Calculated properties

DFT (r2SCAN) predicts that kagome SnFe in P6/mmm, #191 has a TDDFT absorption depth at 30.4 nm of 20.2 nm, a TDDFT absorption depth at 58.4 nm of 25.4 nm, a 30.4 nm reflectivity calculated with time-dependent DFT of 0.36 % and a 58.4 nm reflectivity calculated with time-dependent DFT of 2.2 %.

r2SCAN+rVV10 gives the (101̄) face of monoclinic YSb₃Te₆ in P2₁/m, #11 an ionisation energy of 4.3 eV.

r2SCAN+rVV10 gives orthorhombic InGeBi in Pnma, #62 a V/N of 26 Å^3/atom.

DFT (r2SCAN) predicts that the (001) face of tetragonal Th₂N₂Te in I4/mmm, #139 has an ionisation energy of 6.0 eV.

DFT (r2SCAN) predicts that the (211) surface of FeSi-type RuSi in P213 (remark: may be polar) has a specific surface energy of 2.5 J/m².

PBE0 gives Ba3Ga4O9 in P-1 a calculated E_g^dir of 5.49 eV, a calculated band gap including spin-orbit coupling of 5.42 eV, a D_calc of 5.16 g cm⁻³ and an energy relative to competing phases of -29 meV/atom.

DFT (r2SCAN) gives Ag2BeGeO4 in I-4 a lattice thermal conductivity along the c axis at 300 K (BTE, r2SCAN) of 1.25 W/m·K.

DFT (r2SCAN) predicts that NaMgAu in Pnma has a formation energy from the elements of -0.4 eV per atom.

DFT (r2SCAN) gives the (100) face of orthorhombic ZnLa₂O₄ in Cmce, #64 an ionisation energy of 4.8 eV.

hybrid DFT (HSE06) predicts that orthorhombic V₂Cd₃O₈ in Cmce, #64 has a magnetization M of 0.0 μB per atom.

DFT (r2SCAN) gives orthorhombic Y₂SiP in Cmcm, #63 (remark: without scattering by electrons; metallic, and in good metals electrons carry most of the heat; the lattice part leaves out scattering by electrons, so may be too high) a κ_lat along the a axis at 300 K from the phonon Boltzmann equation in r2SCAN of 16.05 W/m·K, a b-axis lattice thermal conductivity at 300 K from the Boltzmann transport equation with r2SCAN of 6.28 W/m·K, a lattice thermal conductivity along the c axis at 300 K (BTE, r2SCAN) of 15.01 W/m·K, a κ_L (avg., isotopically pure, 300 K, r2SCAN-BTE) of 12.47 W/m·K and a lattice contribution to the thermal conductivity at 300 K, maximized over direction (Boltzmann equation, r2SCAN functional) of 16.05 W/m·K.

Boltzmann equation in r2SCAN+rVV10 predicts that rhombohedral ZnMg₄Se₅ in R3m, #160 has a proportion of κ_L due to wave-like phonon tunnelling at 300 K (Boltzmann equation, r2SCAN) of 0.98 %, a highest-to-lowest directional ratio of lattice thermal conductivity κ_l at 300 K obtained by solving the BTE with r2SCAN force constants of 1.39, a smallest principal value of the lattice thermal conductivity tensor at 300 K from r²SCAN with van der Waals interactions of 10.8 W/m·K, a r2SCAN Boltzmann-equation mean phonon linewidth relative to frequency at 300 K of 0.75 % and an average κ_L at 300 K (BTE, r2SCAN) of 13.62 W/m·K.

r2SCAN+rVV10 predicts that tetragonal SnIn₂ZnP₄ in I4̄, #82 (temperature: 300) has a lattice contribution to the thermal conductivity at 300 K, maximized over direction (Boltzmann equation, r2SCAN functional) of 41.53 W/m·K, a κ_L (avg., isotopically pure, 300 K, r2SCAN-BTE) of 43.37 W/m·K, a four-phonon contribution to the total scattering rate of heat-carrying phonons at 300 K (BTE, r2SCAN) of 22.1 %, a Λ_50 at 300 K (phonon BTE, r2SCAN) of 528.5 nm, a κ_lat along the a axis at 300 K from the phonon Boltzmann equation in r2SCAN of 41.53 W/m·K and a b-axis lattice thermal conductivity at 300 K from the Boltzmann transport equation with r2SCAN of 41.53 W/m·K.

HSE06+D3 gives brizziite (NaSbO₃) a calculated E_g^dir of 5.15 eV, a calculated band gap including spin-orbit coupling of 4.96 eV, a D_calc of 5.13 g cm⁻³ and an energy relative to competing phases of -75 meV/atom. Experimentally, NaSbO3 (R-3) has a band gap of 3.6 eV (ilmenite) and a density of 4.8 g/cm³ (powder, commercial grade, about 95% pure).

HSEsol gives orthorhombic GaHgSbTe in I2₁2₁2₁, #24 a calculated E_g^dir of 0.42 eV, a calculated band gap including spin-orbit coupling of 0.17 eV, a D_calc of 6.96 g cm⁻³ and an energy relative to competing phases of 19 meV/atom.

HSE06, on the structure from r2SCANh, of the electrons alone, at long wavelengths predicts that orthorhombic SnTl₂O₃ in Pnma, #62 has a n (HSE06) of 2.485 and a HSE06-calculated refractive-index anisotropy Δn of 0.386.

DFT (r2SCAN) gives cubic ZnBa in Pm3̄m, #221 a formation energy from the elements of -0.2 eV per atom.

phonons at Γ and the response to a field (r2SCAN) predicts that rhombohedral GaIn₃O₆ in R3̄, #148 has an AMSET input static dielectric constant ε_0 of 11.4 and an effective phonon energy for polar optical scattering of 70 meV.

DFT (r2SCAN) gives InAl(BO3)2 in R-3 a V/N of 9 Å^3/atom.

DFT (r2SCAN) predicts that rhombohedral Ag₄Pd₃ in R3̄m, #166 has a calculated bandgap energy of 0.0 eV.

r2SCAN, from the Fermi surface predicts that hexagonal Ti₃Si in P6₃/mmc, #194 has an average plasma frequency ω_p of 2.83 eV.

hybrid DFT (HSE06) gives cubic Ca₃SrO₄ in Pm3̄m, #221 a lattice thermal conductivity along the a axis at 300 K from the Boltzmann transport equation with HSE06 of 10.50 W/m·K, a b-axis lattice thermal conductivity at 300 K (HSE06, phonon BTE) of 10.50 W/m·K, a component of the lattice thermal conductivity tensor along c at 300 K (DFT-HSE06, BTE) of 10.50 W/m·K, a phonon mean free path at which the normalized cumulative κ_L reaches 0.5 (BTE with HSE06, T = 300 K) of 57.5 nm, a HSE06-BTE average κ_lat at 300 K with no isotope scattering of 10.57 W/m·K and a four-phonon scattering fraction for heat-carrying phonons at 300 K (BTE, HSE06) of 9.5 %.

DFT (r2SCAN) predicts that hexagonal SnZnGd in P6₃/mmc, #194 has a largest atom-resolved magnetic moment of 7.12 Bohr magnetons, a magnetization of 0.00 T, a spin polarization ratio at the Fermi energy (absolute value) of 0.00 % and an energy advantage of parallel spin alignment over the best alternative arrangement of -8 meV per magnetic atom.

phonons alone in r2SCAN, at 300 K predicts that rock-salt TiC has an electron MFP at 300 K (r²SCAN, incl. SOC correction if any) of 23.2 nm and a phonon-limited electrical resistivity at 300 K of 11.70 micro-ohm cm. In experiments on it, the resistivity is 51 μΩ cm (298 K).